{"formula": "molybdenum phosphide MoP", "sg": "P-6m2, #187", "case": "point defect La_Mo, chemical potentials bounded by the elemental phases or spontaneous vacancy formation, competing compounds not considered", "xc": "optB86b-vdW on r2SCAN geometries", "remark": "not checked against measurements", "heat of solution of bulk lanthanum at the Mo-rich limit [eV]": 2.55, "heat of solution of bulk lanthanum at the P-rich limit [eV]": 1.18}
{"formula": "O vacancy in the near-interface region of SiO2 on polar-face 4H-SiC", "case": "3.5 Å into the amorphous SiO2 from interface 1, the Si face, (0001), of 4H-SiC against SiO2, total charge 0, reaction: Si-Si + a free H atom → Si• + H-Si, or a bridge of H", "xc": "HSE06", "remark": "one path at one site in one model; the start is hardly a minimum; the reactants have a lower arrangement; not checked against measurements", "energy barrier from the initial state to the transition state [eV]": 0.02}
{"formula": "gas-phase abstraction Cu(P(CH3)3)Cp + H → Cu(P(CH2)(CH3)2)Cp + H2", "xc": "PBE0-D3(BJ)//ωB97X-D3(BJ)", "remark": "the same calculation in ωB97M-V missed its lab check on transition metals' reaction enthalpies", "reaction enthalpy ΔHr (298 K) [kJ/mol]": -10.5}
{"formula": "a free-standing (101) film of 6 cation layers cut from tetragonal (P42/nmc) HfO2", "case": "indexed on a 3.6 × 3.6 × 5.2 Å cell, bare, doped with 2 La for Hf and 1 O vacancy per 45 Å² cell, dopants in the outermost cation layer", "xc": "r2SCAN+rVV10", "remark": "not checked against measurements; the doped film is only metastable", "average bond-vector change from doping in cation layer 1, counting from the doped side [Å]": 0.47, "average bond-vector change from doping in cation layer 2, counting from the doped side [Å]": 0.43, "average bond-vector change from doping in cation layer 3, counting from the doped side [Å]": 0.11, "average bond-vector change from doping in cation layer 4, counting from the doped side [Å]": 0.04, "average bond-vector change from doping in cation layer 5, counting from the doped side [Å]": 0.01, "average bond-vector change from doping in cation layer 6, counting from the doped side [Å]": 0.01}
{"formula": "an extra Li atom in amorphous HfSiO4", "case": "charge +1, Fermi level at mid-gap, mean over cells' lowest sites", "xc": "DD-PBE0 on r2SCAN geometries", "remark": "not checked against measurements; a learned potential made the glass; the glass settled further in some cells", "dissolution energy with respect to a free Li atom [eV]": -4.58}
{"formula": "reaction Si3H8* + Cl* → SiH3SiH2SiH2* + HCl* on Si-terminated PtSi(011) (axes b < a < c) precovered with 6.3 Cl per nm²", "case": "surface cell area 1.58 nm²", "xc": "RPBE//rev-vdW-DF2", "reverse Ea relative to isolated adsorbed products [eV]": 2.12, "difference in gas-referenced transition-state energy between the covered and clean surfaces (covered − clean) [eV]": 2.88}
{"formula": "RuCl(CO)3 + CH3Cl abstraction channel of the gas-phase RuCl2(CO)3 + CH3 reaction", "xc": "PBE0-D3(BJ)//ωB97X-D3(BJ) (ωB97X-V for some structures)", "remark": "the same calculation in ωB97M-V missed its lab check on activation energies", "ΔH‡ (298 K, doublet path, vs. separated reactants) [kJ/mol]": 14.0}
{"formula": "Mo", "sg": "Im-3m, #229", "case": "B_i-N_i defect pair, 108-site supercell, pair separation 3.66 Å, 1 common host neighbor, B coordinated by 6 Mo and N by 6 Mo", "xc": "r²SCAN", "remark": "not checked against measurements; the interaction reaches far, so further shells and periodic images may matter", "pair binding energy (positive when binding is favorable) [eV]": 0.429}